Computed values

[PBEsol ΔSCF on r2SCAN geometries] a-SiO2 between two TaN(001) contacts (4.0 extra O/nm²), O atom (bonded to 1 Si at 1.60 Å and 1 Ta at 1.88 Å with an angle of 176°; 3.1 Å from the defect's centre; 1.8 Å into the amorphous SiO2 from the electrode's outer plane) at O on N's site (in the electrode's outer plane) in a stack (remark: atoms' shifts narrowly missed their lab check; one small model of the interface; the shift's zero is unsure by a few tenths of an eV): O 1s XPS chemical shift from the mean binding energy 3–5.5 Å from the metal electrode in defect-free amorphous SiO2 = -1.48 eV, initial-state part of the O 1s XPS chemical shift, measured from the mean line position 3–5.5 Å away from the metal in amorphous SiO2 with the defect absent = -0.17 eV, O 1s ΔBE, final-state part (ref. mean line 3–5.5 Å from the metal in defect-free a-SiO2) = -1.31 eV
[HSE06 ΔSCF] HfO2/SiO2 on a (110)-oriented silicon substrate, O atom (bonded to 3 Hf at 1.97 to 2.66 Å; 2.8 Å from the defect's centre; 2.5 Å into the amorphous HfO2 from the SiO2/HfO2 interface nearest the channel's upper face) at an O vacancy (charge 0; 2.9 Å into the amorphous HfO2 from the SiO2/HfO2 interface nearest the channel's upper face) in a stack (remark: atoms' shifts narrowly missed their lab check; one small model of the interface; includes this model's interface dipole; not converged with the cell's size): O 1s core-electron binding energy (CEBE) minus its mean inside the amorphous SiO2 on the channel's top face without the defect = -2.22 eV
[r2SCAN ΔSCF on r2SCAN+rVV10 geometries] Cl–Si(100)(2×1) with one Si–Cl bond per dimer atom, O atom (in C4H12O4Ti; bonded to C and Ti; O-C 1.40 Å, O-Ti 1.77 Å) of reacted Ti(OMe)4 (turned into C4H12ClO4Ti (with Cl from the slab, on Si)), adsorbed at an areal density of 0.85/nm² (remark: not checked against measurements; other products may be lower): core-level O 1s binding-energy shift (relative to O bonded to C and Ti in gaseous Ti(OMe)4) = 0.16 eV, initial-state part of the O 1s shift (relative to O bonded to C and Ti in gaseous Ti(OMe)4) = 1.64 eV, final-state (screening) part of the O 1s shift (relative to O bonded to C and Ti in gaseous Ti(OMe)4) = -1.48 eV
[HSE06 ΔSCF on r2SCAN geometries] amorphous 10:1:1 indium-gallium-zinc oxide, O atom (neighbours Ga at 1.88 Å (which has 5 O), Zn at 1.93 Å (4 O), In at 2.13 Å (5 O); 1.88 Å from the defect) at an O vacancy (charge +2; the missing O was bonded to 2 In and 1 Zn; nearest metals Zn at 2.2 Å, In at 2.3 Å, In at 2.9 Å, Ga at 3.0 Å and In at 3.6 Å) (remark: not checked against measurements; a learned potential made the glass; without the cell's charged background, about 0.2 eV higher per unit of positive charge): ΔBE(O 1s) relative to the O mean in the defect-free film = 0.35 eV
[HSE06 ΔSCF on r2SCAN geometries] amorphous indium gallium oxide with an atomic In:Ga ratio of 1:1, O atom (neighbours Ga at 1.89 Å (which has 4 O), Ga at 1.93 Å (4 O), Ga at 1.94 Å (4 O); 2.34 Å from the defect) at an O vacancy (charge 0; the missing O was bonded to 2 In and 2 Ga; nearest metals In at 2.0 Å, Ga at 2.0 Å, Ga at 2.4 Å, In at 2.9 Å and In at 3.4 Å) (remark: not checked against measurements; a learned potential made the glass): ΔBE(O 1s) relative to the O mean in the defect-free film = 0.99 eV
[LAK ΔSCF on r2SCAN geometries] amorphous Ga-Zn oxide (Ga:Zn = 2:1), O atom (neighbours Ga at 1.84 Å (which has 4 O), Ga at 1.95 Å (3 O), Zn at 2.03 Å (4 O), Zn at 2.38 Å (5 O); 3.26 Å from the defect) at an O vacancy (charge 0; the missing O was bonded to 2 Ga and 1 Zn; nearest metals Ga at 1.5 Å, Ga at 1.5 Å, Zn at 2.3 Å, Ga at 2.9 Å and Ga at 3.3 Å) (remark: not checked against measurements; a learned potential made the glass): ΔBE(O 1s) relative to the O mean in the defect-free film = -0.14 eV
[r2SCAN ΔSCF] amorphous 3:1:1 indium-gallium-zinc oxide, O atom (neighbours Zn at 1.94 Å (which has 4 O), Zn at 1.95 Å (5 O), In at 2.08 Å (6 O), In at 2.45 Å (6 O)), pristine, quenched model 6 (remark: not checked against measurements; a learned potential made the glass): ΔBE(O 1s) relative to the O mean in the defect-free film = -0.35 eV
[r2SCAN ΔSCF] amorphous In-Ga-Zn oxide (In:Ga:Zn = 4:1:1), O atom (neighbours In at 2.07 Å (which has 5 O), In at 2.14 Å (4 O), In at 2.20 Å (6 O); 2.36 Å from the defect) at an O vacancy (charge +2; the missing O was bonded to 4 In; nearest metals In at 2.2 Å, In at 2.5 Å, In at 2.5 Å, In at 2.6 Å and In at 3.1 Å) (remark: not checked against measurements; a learned potential made the glass; without the cell's charged background, about 0.2 eV higher per unit of positive charge): ΔBE(O 1s) relative to the O mean in the defect-free film = 0.50 eV
[HSE06 ΔSCF on r2SCAN geometries] gallium phosphide (GaP), Mg–O defect pair (Mg_Ga–O_P), charge 0, atom: O with 1 Mg at 2.10 Å and 3 Ga at 2.13 to 2.14 Å, part of the defect (remark: such values missed their lab check; one k-point can split like atoms by about 0.3 eV): ΔE_B(O 1s) relative to O_P (q = +1) = 0.10 eV
[PBEsol ΔSCF on r2SCAN+rVV10 geometries] α-cristobalite SiO2(101) surface with 4.9 single silanol groups per nm², O atom (in C3H8O3V; bonded to C and V) of the adsorbed product of the step O-VO(OiPr)2* + H2O → O-VO(OH)(OiPr)* + iPrOH (earlier: VO(OiPr)3 binds at O-H and loses OiPr as iPrOH), adsorbed at an areal density of 0.61/nm² (remark: not checked against measurements; the product may have lower forms): core-level O 1s binding-energy shift (relative to O bonded to C and V in gaseous VO(OiPr)3) = 0.66 eV
[r2SCAN ΔSCF on r2SCAN+rVV10 geometries] pristine (010) facet of Pnma NiSi (smallest lattice constant b), O atom (bonded to C and Ti) of intact adsorbed Ti(OMe)4, adsorbed at an areal density of 0.89/nm² (remark: not checked against measurements; the thin slab distorts; the surface is metastable, as it has a lower form; partly dissociated, with a bond stretched by over 18%): core-level O 1s binding-energy shift (relative to O bonded to C and Ti in gaseous Ti(OMe)4, after adding the adsorbate-free surface's work function) = -0.29 eV, initial-state part of the O 1s shift (relative to O bonded to C and Ti in gaseous Ti(OMe)4, after adding the adsorbate-free surface's work function) = 1.96 eV, final-state (screening) part of the O 1s shift (relative to O bonded to C and Ti in gaseous Ti(OMe)4, after adding the adsorbate-free surface's work function) = -2.25 eV
[PBEsol ΔSCF on r2SCAN geometries] hexagonal lanthanum oxide, Hf–Hf defect pair (Hf_La–Hf_La), charge +2, on the O site with 4 La at 2.37 to 2.45 Å, atom: O with 2 Hf at 2.22 Å, 4 La at 2.66 to 3.25 Å and 3 O at 2.83 to 2.87 Å, 2.2 Å from the defect (remark: such values missed their lab check): O 1s core-level shift relative to the same site in the perfect crystal = 0.88 eV, O 1s binding energy minus its site-averaged value in the defect-free lattice = 0.62 eV